Calculated properties

free-standing (101)-oriented anatase TiO₂ film (I41/amd, 6 cation layers thick), p(2×1), clean surfaces, 1 substitutional Al at Ti sites with 1 F at O sites per 39 Å² cell, dopants in the middle of the film / r²SCAN+rVV10 (remark: not checked against measurements) / shortest distance from Al to F: 1.88 Å / mean change in the bond vectors far from the dopants: 0.01 Å
free-standing (101) slab of tetragonal (P42/nmc) ZrO₂ with 6 cation layers, indexed on a 3.6 × 3.6 × 5.2 Å cell, clean, co-doped with 1 Al for Zr and 1 F for O per 45 Å² cell in the second cation layer / r²SCAN+rVV10 (remark: not checked against measurements) / shortest distance from Al to F: 1.83 Å / mean change in the bond vectors far from the dopants: 0.03 Å